| compound | case | theory | remark | result |
|---|---|---|---|---|
| one helium atom introduced into the amorphous Ti35Si22N43 structure | average over simulation cells, zero-point energy not included | RPBE on rescaled r2SCAN geometries | not checked against measurements; for H in metallic glasses such barriers are mostly above the measured ones; a learned potential made the glass | permeation activation energy E_perm per helium atom, from the gas phase 2.80 eV |
| an extra N atom in amorphous Ti35Al15N50 | in one cell, at the highest saddle of the easiest endless path, with nearby atoms Ti 1.81, Ti 1.98, Ti 2.23 Å away, without zero-point energy | PBEsol on rescaled r2SCAN geometries | not checked against measurements; exchange with the host's own atoms wasn't searched, and may be easier; for H in metallic glasses such barriers are mostly above the measured ones; a learned potential made the glass | permeation activation energy EP per atom with respect to N2 gas 1.58 eV; diffusion activation energy 3.50 eV |
| an extra F atom in amorphous Ru37Ta37N26 | in one cell, at the highest saddle of the easiest endless path, with nearby atoms Ta 2.07, Ta 2.12, Ru 2.17 Å away, without zero-point energy | r2SCAN meta-GGA | not checked against measurements; for H in metallic glasses such barriers are mostly above the measured ones; a learned potential made the glass | permeation activation energy EP per atom with respect to F2 gas -0.47 eV |
| an extra He atom in amorphous Ta4N5 | mean over cells, without zero-point energy | PBEsol on rescaled r2SCAN geometries | not checked against measurements; a cell of the glass isn't fully settled; the settled glass's own saddles weren't calculated, which makes the barrier unsure; for H in metallic glasses such barriers are mostly above the measured ones; a learned potential made the glass | permeation activation energy E_perm per helium atom, from the gas phase 3.38 eV; diffusion activation energy 2.70 eV |
| an extra H atom in amorphous Ti42C17N41 | mean over cells, without zero-point energy | RPBE on rescaled r2SCAN geometries | not checked against measurements; for H in metallic glasses such barriers are mostly above the measured ones; a learned potential made the glass | permeation activation energy EP per atom with respect to H2 gas 1.16 eV; diffusion activation energy 1.49 eV |
| one nitrogen atom introduced into the amorphous Ru37Ta37N26 structure | average over simulation cells, zero-point energy not included | RPBE on rescaled r2SCAN geometries | not checked against measurements; exchange with the host's own atoms wasn't searched, and may be easier; for H in metallic glasses such barriers are mostly above the measured ones; a learned potential made the glass | permeation activation energy EP per atom with respect to N2 gas 1.29 eV; diffusion activation energy 2.01 eV |
| one carbon atom introduced into the amorphous Ta50C25N25 structure | in one cell, at the highest saddle of the easiest endless path, with nearby atoms N 1.92, Ta 2.10, Ta 2.16, Ta 2.18, Ta 2.33 Å away, without zero-point energy | PBEsol on rescaled r2SCAN geometries | not checked against measurements; exchange with the host's own atoms wasn't searched, and may be easier; for H in metallic glasses such barriers are mostly above the measured ones; a learned potential made the glass | solution energy plus diffusion barrier per atom, from diamond 2.79 eV |
| one carbon atom introduced into the amorphous Ta50Si20N30 structure | in one cell, at the highest saddle of the easiest endless path, with nearby atoms Ta 1.98, Si 1.99, Ta 2.05, Ta 2.23 Å away, without zero-point energy | RPBE on rescaled r2SCAN geometries | not checked against measurements; for H in metallic glasses such barriers are mostly above the measured ones; a learned potential made the glass | solution energy plus diffusion barrier per atom, from diamond 1.87 eV; diffusion activation energy 2.46 eV |
| an extra H atom in amorphous Ta50C25N25 | in one cell, at the highest saddle of the easiest endless path, with nearby atoms Ta 1.76, Ta 1.80, Ta 1.81, N 1.97 Å away, without zero-point energy | RPBE on rescaled r2SCAN geometries | not checked against measurements; the chain of hops may not join up in DFT; for H in metallic glasses such barriers are mostly above the measured ones; a learned potential made the glass | permeation activation energy EP per atom with respect to H2 gas 1.19 eV; diffusion activation energy 1.33 eV |
| an extra B atom in amorphous TaN | in one cell, at the highest saddle of the easiest endless path, with nearby atoms N 2.03, Ta 2.08, Ta 2.13, Ta 2.26, Ta 2.27, Ta 2.28, Ta 2.53 Å away, without zero-point energy | RPBE on rescaled r2SCAN geometries | not checked against measurements; for H in metallic glasses such barriers are mostly above the measured ones; a learned potential made the glass | permeation activation energy per atom, referred to the α-rhombohedral B reference state 2.60 eV |
| an extra Br atom in amorphous Ti37Al27C36 | in one cell, at the highest saddle of the easiest endless path, with nearby atoms Ti 2.43, Al 2.45, Al 2.52, Ti 2.77 Å away, without zero-point energy | r2SCAN meta-GGA | not checked against measurements; the chain of hops may not join up in DFT; for H in metallic glasses such barriers are mostly above the measured ones; a learned potential made the glass | permeation activation energy EP per atom with respect to Br2 gas 3.22 eV |
| an extra Ar atom in amorphous Ti35Al15N50 | mean over cells, without zero-point energy | r2SCAN meta-GGA | not checked against measurements; a cell of the glass isn't fully settled; the settled glass's own saddles weren't calculated, which makes the barrier unsure; an unconverged hop may be higher; for H in metallic glasses such barriers are mostly above the measured ones; a learned potential made the glass | permeation activation energy E_perm per argon atom, from the gas phase 7.34 eV |
| one sulfur atom introduced into the amorphous Ti42Si8N50 structure | in one cell, at the highest saddle of the easiest endless path, with nearby atoms N 2.07, Si 2.14, Ti 2.29, Ti 2.55 Å away, without zero-point energy | r2SCAN meta-GGA | not checked against measurements; a cell of the glass isn't fully settled; the settled glass's own saddles weren't calculated, which makes the barrier unsure; for H in metallic glasses such barriers are mostly above the measured ones; a learned potential made the glass | permeation activation energy (per atom, referenced to gas-phase triplet S2) 0.55 eV |
| one oxygen atom introduced into the amorphous WSi2 structure | average over simulation cells, zero-point energy not included | r2SCAN meta-GGA | not checked against measurements; the glass itself settled at a saddle, which makes this unsure; for H in metallic glasses such barriers are mostly above the measured ones; a learned potential made the glass | permeation activation energy (per atom, referenced to gas-phase triplet O2) -0.46 eV |
| an extra C atom in amorphous Ru70Ta30 | in one cell, at the highest saddle of the easiest endless path, with nearby atoms Ru 1.92, Ru 2.03, Ta 2.07, Ta 2.17 Å away, without zero-point energy | RPBE on rescaled r2SCAN geometries | not checked against measurements; for H in metallic glasses such barriers are mostly above the measured ones; a learned potential made the glass | solution energy plus diffusion barrier per atom, from diamond 1.07 eV; diffusion activation energy 1.33 eV |
| one helium atom introduced into the amorphous MoN structure | in one cell, at the highest saddle of the easiest endless path, with nearby atoms Mo 1.77, N 1.93, Mo 2.24 Å away, without zero-point energy | PBEsol on rescaled r2SCAN geometries | not checked against measurements; for H in metallic glasses such barriers are mostly above the measured ones; a learned potential made the glass | permeation activation energy E_perm per helium atom, from the gas phase 3.81 eV; diffusion activation energy 2.76 eV |
| one carbon atom introduced into the amorphous Ti47N33O20 structure | one cell, highest-energy saddle of the lowest-barrier percolating path, nearby atoms: N 1.38 Å, Ti 1.97 Å, Ti 1.98 Å, Ti 2.02 Å, ZPE omitted | r2SCAN meta-GGA | not checked against measurements; an unconverged hop may be higher; for H in metallic glasses such barriers are mostly above the measured ones; a learned potential made the glass | solution energy plus diffusion barrier per atom, from diamond 3.32 eV |
| one hydrogen atom introduced into the amorphous Ru37Ta37N26 structure | single cell, highest saddle of the easiest percolating path, neighbours Ru 1.67, Ta 1.78, Ta 1.81 Å, no ZPE | r2SCAN meta-GGA | not checked against measurements; for H in metallic glasses such barriers are mostly above the measured ones; a learned potential made the glass | permeation activation energy EP per atom with respect to H2 gas 0.45 eV; diffusion activation energy 0.64 eV |
| one fluorine atom introduced into the amorphous Ru70Ta30 structure | in one cell, at the highest saddle of the easiest endless path, with nearby atoms Ru 2.10, Ru 2.19, Ru 2.40, Ta 2.45, Ta 2.46, Ru 2.54 Å away, without zero-point energy | RPBE on rescaled r2SCAN geometries | not checked against measurements; for H in metallic glasses such barriers are mostly above the measured ones; a learned potential made the glass | permeation activation energy EP per atom with respect to F2 gas 0.50 eV |
| one hydrogen atom introduced into the amorphous Ru70Ta30 structure | one amorphous cell, bottleneck saddle of the minimum-barrier percolation path, Ru 1.70 Å, Ru 1.76 Å, Ta 1.98 Å nearby, zero-point energy excluded | RPBE on rescaled r2SCAN geometries | the same calculation in r2SCAN missed its lab check on diffusion barriers; for H in metallic glasses such barriers are mostly above the measured ones; a learned potential made the glass | permeation activation energy EP per atom with respect to H2 gas 0.45 eV; diffusion activation energy 0.57 eV |
| one argon atom introduced into the amorphous MoN structure | average over simulation cells, zero-point energy not included | RPBE on rescaled r2SCAN geometries | not checked against measurements; a saddle's energy may be too low, if the glass itself settled; leaves out a cell with no converged saddle; for H in metallic glasses such barriers are mostly above the measured ones; a learned potential made the glass | permeation activation energy E_perm per argon atom, from the gas phase 7.89 eV |
| one hydrogen atom introduced into the amorphous TaC structure | single cell, highest saddle of the easiest percolating path, neighbours C 1.44, Ta 1.86, Ta 1.88 Å, no ZPE | RPBE on rescaled r2SCAN geometries | not checked against measurements; for H in metallic glasses such barriers are mostly above the measured ones; a learned potential made the glass | permeation activation energy EP per atom with respect to H2 gas 1.38 eV |
| one fluorine atom introduced into the amorphous Cu50Ta50 structure | in one cell, at the highest saddle of the easiest endless path, with nearby atoms Ta 2.12, Ta 2.17, Cu 2.27, Cu 2.32, Ta 2.34, Ta 2.66, Ta 2.72 Å away, without zero-point energy | PBEsol on rescaled r2SCAN geometries | not checked against measurements; for H in metallic glasses such barriers are mostly above the measured ones; a learned potential made the glass | permeation activation energy EP per atom with respect to F2 gas -0.80 eV; diffusion activation energy 1.52 eV |
| one oxygen atom introduced into the amorphous Ru50Zr50 structure | average over simulation cells, zero-point energy not included | RPBE on rescaled r2SCAN geometries | not checked against measurements; for H in metallic glasses such barriers are mostly above the measured ones; a learned potential made the glass | permeation activation energy (per atom, referenced to gas-phase triplet O2) -2.28 eV |